First-principles data

1. hydrogen at the coincidence-lattice interface of ruthenium (0001) with the titanium-terminated (111) face of TiN, areal solute density 1/1.01 nm⁻², commensurate 16:13 surface cells, θ = 13.9°, ε(TiN) = 0.3%, 0.3%: DFT (r2SCAN) (remark: this method missed its lab check; an idealized interface, with no sites tried inside the TiN; the conductor would break within itself first) effect of solute on work of separation, per solute atom, Rice-Wang (positive = cohesion-enhancing, negative = embrittling), Ru-side fracture surface carrying the solute -0.46 eV, segregation-induced change in ideal work of fracture per unit area, solute ending up on the Ru fracture surface -0.07 J m⁻²
2. Ag substituting for Si at the (011) twin boundary in C54 TiSi2, one solute atom per 1.13 nm², with a the shortest axis and c the longest: DFT (PBEsol) (remark: not checked against measurements; the fracture surfaces are metastable) solute-induced change in the work of separation per solute atom in the Rice-Wang model, lowest-energy site on either fracture surface (negative = embrittling) -1.78 eV
3. H at the CSL interface of Ir(111) with two graphene layers, 1 solute per 0.83 nm², 13:16 surface-cell coincidence, twist 13.9°, graphene strain -0.5% and -0.5%: RPBE+D4 (remark: the same calculation in r2SCAN missed its lab check; an idealized interface, with no sites tried inside the graphene) effect of solute on work of separation, per solute atom, Rice-Wang (positive = cohesion-enhancing, negative = embrittling), Ir-side fracture surface carrying the solute -0.16 eV
4. interstitial F at the coincidence interface of Si-terminated CoSi2(111) with β-Si3N4(0001), areal solute density 1/0.49 nm⁻², commensurate 4:1 surface cells, θ = 0°, ε(Si3N4) = -1.2%, -1.2%: DFT (PBEsol) (remark: the same calculation in r2SCAN missed its lab check; an idealized interface, with no sites tried inside the Si3N4; the fracture surfaces are metastable) Rice-Wang strengthening energy per solute atom (positive = strengthening, negative = embrittling), solute remaining on the CoSi2 surface -1.52 eV
5. C at the coincidence boundary between Ru (0001) and trigonal α-quartz SiO2 (0001) terminated by O, areal solute density 1/0.82 nm⁻², commensurate 13:4 surface cells, θ = 13.9°, ε(SiO2) = -0.9%, -0.9%: DFT (r2SCAN) (remark: this method missed its lab check; an idealized interface, with no sites tried inside the SiO2; the fracture surfaces are metastable; the bare oxygen-rich face may have a lower form) effect of solute on work of separation, per solute atom, Rice-Wang (positive = cohesion-enhancing, negative = embrittling), Ru-side fracture surface carrying the solute -0.58 eV, segregation-induced change in ideal work of fracture per unit area, solute ending up on the Ru fracture surface -0.11 J m⁻²
6. interstitial H at the coincidence interface of Al-terminated θ-CuAl2(001) with Ti(0001), 1.08 nm² of interface per solute atom, supercell with 3:15 surface cells, rotation angle 15°, in-plane strains in Ti of 0.1% and -3.6%: DFT (r2SCAN) (remark: this method missed its lab check; an idealized interface, with no sites tried inside the Ti; the partner has distorted; the host has moments that may be an artifact; the interface was relaxed in a higher electronic state; the conductor would break within itself first) effect of solute on work of separation, per solute atom, Rice-Wang (positive = cohesion-enhancing, negative = embrittling), Ti-side fracture surface carrying the solute -0.74 eV, segregation-induced change in ideal work of fracture per unit area, solute ending up on the Ti fracture surface -0.11 J m⁻²
7. Sn segregant at the Ta-terminated Cu(111)/WC-type TaN(0001) coincidence interface, areal solute density 1/0.66 nm⁻², commensurate 4:3 surface cells, θ = 30°, ε(TaN) = -0.6%, -0.6%: RPBE (remark: the same calculation in r2SCAN missed its lab check; an idealized interface, with no sites tried inside the TaN; the conductor would break within itself first) Rice-Wang strengthening energy per solute atom (positive = strengthening, negative = embrittling), solute remaining on the TaN surface -1.39 eV
8. C at the Σ5 (310)[001] symmetric tilt grain boundary in bcc W, one solute atom per 0.79 nm²: DFT (r2SCAN) (remark: only its sign was checked against measurements) solute-induced change in the work of separation per solute atom in the Rice-Wang model, lowest-energy site on either fracture surface (negative = embrittling) -0.53 eV, change in work of separation per unit area (solute at its most stable site on either fracture surface) -0.11 J m⁻²
9. interstitial F at the Si-terminated CoSi2(111) ∥ Ta-terminated WC-prototype TaN(0001) coincidence interface, areal solute density 1/0.86 nm⁻², commensurate 7:12 surface cells, θ = 10.9°, ε(TaN) = -2.2%, -2.2%: DFT (PBEsol) (remark: the same calculation in r2SCAN missed its lab check; an idealized interface, with no sites tried inside the TaN; the conductor would break within itself first) Rice-Wang strengthening energy per solute atom (positive = strengthening, negative = embrittling), solute remaining on the CoSi2 surface -2.17 eV
10. Cl at the symmetric [1-100] tilt grain boundary with (11-22) boundary plane in hcp Ru, areal solute density 1/0.95 nm⁻²: DFT (PBEsol) (remark: only its sign in r2SCAN was checked against measurements) free-surface minus interface segregation energy per solute atom (Rice-Wang, negative = embrittling), with the solute at its as-cleaved surface site -4.53 eV
11. Nb at the Mo(110)/β-Si3N4(0001) coincidence interface, areal solute density 1/1.05 nm⁻², commensurate 15:2 surface cells, θ = 19.5°, ε(Si3N4) = 3.6%, 1.5%: DFT (PBEsol) (remark: the same calculation in r2SCAN missed its lab check; an idealized interface, with no sites tried inside the Si3N4; includes a transfer of charge that parted faces wouldn't have) Rice-Wang strengthening energy per solute atom (positive = strengthening, negative = embrittling), solute remaining on the Si3N4 surface 0.67 eV
12. S at the Σ9 (111)/(-1-15) asymmetric [1-10] tilt boundary of an fcc Cu bicrystal, areal solute density 1/1.00 nm⁻²: DFT (r2SCAN) (remark: only its sign was checked against measurements) solute-induced change in the work of separation per solute atom in the Rice-Wang model, lowest-energy site on either fracture surface (negative = embrittling) -2.20 eV, change in work of separation per unit area (solute at its most stable site on either fracture surface) -0.35 J m⁻²